Computed values

compound, symmetry, theory, remark, energy of mixing from ZrN and NbN in the Fm-3m structure [meV/atom]
ZrNbN2, No. 123, RPA@r2SCAN, doubtful: the cell and its end members may not have kept one structure, 9.329